Simulation summary

[DFT (HSE06)] FeTiO3 in P-1: band gap of the HSE06 run from which G0W0 starts = 2.54 eV
[DFT (HSE06)] V4O7F5 in #1: band gap of the HSE06 run from which G0W0 starts = 2.44 eV
[DFT (HSE06)] MgV2O4 in #88: band gap of the HSE06 run from which G0W0 starts = 2.81 eV
[DFT (HSE06)] MnSb2F12 in #2, start: HSE06: band gap of the HSE06 run from which G0W0 starts = 4.30 eV
[DFT (HSE06)] Y3VO6 in #148: band gap of the HSE06 run from which G0W0 starts = 3.11 eV
[DFT (HSE06)] Ti3VO8 in C222: band gap of the HSE06 run from which G0W0 starts = 2.59 eV
[DFT (HSE06)] ScVO3 in #148, start: HSE06: band gap of the HSE06 run from which G0W0 starts = 2.72 eV
[DFT (HSE06)] HfV2O6 in #136, start: HSE06: band gap of the HSE06 run from which G0W0 starts = 2.32 eV
[DFT (HSE06)] Na4CuO3 in #9: band gap of the HSE06 run from which G0W0 starts = 2.81 eV
[DFT (HSE06)] Sr2CuF6 in #64, start: HSE06: band gap of the HSE06 run from which G0W0 starts = 5.55 eV
[DFT (HSE06)] SrV2O5 in #59: band gap of the HSE06 run from which G0W0 starts = 3.34 eV
[DFT (HSE06)] NiAsO3 in #146, start: HSE06: band gap of the HSE06 run from which G0W0 starts = 3.31 eV
[DFT (HSE06)] Mg4VO5 in #12, start: HSE06: band gap of the HSE06 run from which G0W0 starts = 3.33 eV
[DFT (HSE06)] VP2O7 in #4: band gap of the HSE06 run from which G0W0 starts = 2.80 eV
[DFT (HSE06)] ZnMo2O4 in #227, start: HSE06: band gap of the HSE06 run from which G0W0 starts = 2.44 eV
[DFT (HSE06)] Bi2CuFeO6 in #146: band gap of the HSE06 run from which G0W0 starts = 1.25 eV
[DFT (HSE06)] MgNi4O8 in #166: band gap of the HSE06 run from which G0W0 starts = 1.95 eV
[DFT (HSE06)] FeSbO2F2 in #15, start: HSE06: band gap of the HSE06 run from which G0W0 starts = 2.32 eV
[DFT (HSE06)] murdochite-type Ni6MnO8 in Fm-3m: band gap of the HSE06 run from which G0W0 starts = 3.44 eV
[DFT (HSE06)] Y5Mo2O12 in #5: band gap of the HSE06 run from which G0W0 starts = 1.41 eV
[DFT (HSE06)] ScMoO2 in #15: band gap of the HSE06 run from which G0W0 starts = 0.29 eV
[DFT (HSE06)] ZrV2O6 in #8: band gap of the HSE06 run from which G0W0 starts = 2.75 eV
[DFT (HSE06)] MgV4O10 in #38, start: HSE06: band gap of the HSE06 run from which G0W0 starts = 1.89 eV
[DFT (HSE06)] AlVO3 in #161, start: HSE06: band gap of the HSE06 run from which G0W0 starts = 3.00 eV